Computed values

amorphous Ga-Zn mixed oxide with a molar Ga-to-Zn ratio of 5:1, Ga atom (bonded to 4 O; 2.37 Å from the defect) at two interstitial H from a split H2 (charge 0; as one H on metal and a hydroxyl; the metals nearest to either H are Ga at 1.6 Å, Ga at 2.4 Å, Ga at 2.5 Å, Zn at 2.8 Å and Ga at 3.0 Å) by r2SCAN (remark: not checked against measurements; a learned potential made the glass; with the core hole its sign may differ) => initial-state Ga 1s binding-energy shift (relative to its element's mean in the defect-free film) 0.29 eV, initial-state Ga 1s binding-energy shift (relative to the same atom without the defect) 0.72 eV
amorphous In-Ga oxide (In:Ga = 1:5), Ga atom (bonded to 5 O; 2.71 Å from the defect) at interstitial H (charge -1; as a hydroxyl; nearest metals Ga at 2.6 Å, Ga at 2.6 Å, Ga at 2.7 Å, Ga at 2.8 Å and Ga at 3.0 Å) by r2SCAN (remark: not checked against measurements; a learned potential made the glass; metals trap two of the electrons, and in HSE06 such forms are almost never as stable as charge +1; includes a lasting rearrangement of the glass; without the cell's charged background, about 0.2 eV higher per unit of positive charge; with the core hole its sign may differ) => initial-state Ga 1s binding-energy shift (relative to its element's mean in the defect-free film) -0.12 eV, initial-state Ga 1s binding-energy shift (relative to the same atom without the defect) 0.30 eV